DFT results

Task: estimate the revPBE result for Sc2GaBAl4N8 (I-4m2) (remark: doubtful).
Answer: hole eff. mass (directional harmonic avg.) 2.532 m_0

Q: What does BLYP give for ordered W₀.₅Mo₀.₅Te₂ (Cm, monoclinic)?
A: The hole eff. mass (directional harmonic avg.) is 1.442 m_0.